{"formula": "VSi2", "sg": "P6222", "case": "B trapped at a vacancy of Si", "xc": "DFT (r2SCAN)", "remark": "not checked against measurements", "log10 of the vacancy-to-host-atom ratio at which half of the boron is trapped at 100 °C": -32.1, "log10 of the vacancy-to-host-atom ratio at which half of the boron is trapped at 400 °C": -18.4, "log10 of the vacancy-to-host-atom ratio at which half of the boron is trapped at 800 °C": -12.1}
{"formula": "PtAl₂", "sg": "Fm3̄m, #225", "case": "one B atom captured by the Pt monovacancy", "xc": "DFT (r2SCAN)", "remark": "not checked against measurements; the lowest interstitial has a host atom off its site, which may take a high barrier to reach; in the undisturbed crystal it would dissolve less, bind to vacancies much more strongly and perhaps move faster", "log10 of the vacancy-to-host-atom ratio at which half of the boron is trapped at 100 °C": -35.0, "log10 of the vacancy-to-host-atom ratio at which half of the boron is trapped at 400 °C": -19.3, "log10 of the vacancy-to-host-atom ratio at which half of the boron is trapped at 800 °C": -12.0}